Simulation summary

| Crystal | System | Functional | Remark | Log10 of the reaction probability per collision from the gas (300 °C, if the layer doesn't block it) |
|---|---|---|---|---|
| reaction MoHCp(CO)3* → MoH(cyclo[CCHCHCHCH])(CO)3* + H* on Mo(110) precovered with 9.1 CO per nm² | surface cell area 1.75 nm² | harmonic transition-state theory on RPBE//rev-vdW-DF2 | the barrier may be too high, as the path starts above the reactants' lowest state; a lower path, on which other bonds change too, may exist; any barrier to entering the layer is left out; may be too fast, as any rise to the separated fragments isn't counted | -29.8 |
| bond-breaking step O3* → O2* + O* on oxygen-precovered iridium (111), 5.8 O nm⁻² | surface cell area 1.03 nm² | harmonic transition-state theory on r²SCAN+rVV10//rev-vdW-DF2 | the same calculation in rev-vdW-DF2 missed its lab check on clean surfaces' barriers; any barrier to entering the layer is left out; no saddle was found on the path | 0.0 |
| reaction Rh(cod)(Cp)* → Rh(Cp)* + cod* on Rh(111) precovered with 5.1 H per nm² | 1.57 nm² cell, cod: 1,5-cyclooctadiene | harmonic transition-state theory on optB88-vdW//rev-vdW-DF2 | the same calculation in rev-vdW-DF2 missed its lab check on clean surfaces' barriers; any barrier to entering the layer is left out; DFT didn't follow the whole path; may be too fast, as any rise to the separated fragments isn't counted | -3.4 |
| reaction Ru(CH2CHCHCH2)(PhEt)* → Ru(CH2CHCCH2)(PhEt)* + H* on Ru(10-15) precovered with 5.9 CO per nm² | 1.69 nm² cell, PhEt: ethylbenzene | harmonic transition-state theory on RPBE//rev-vdW-DF2 | any barrier to entering the layer is left out; may be too fast, as any rise to the separated fragments isn't counted | -11.8 |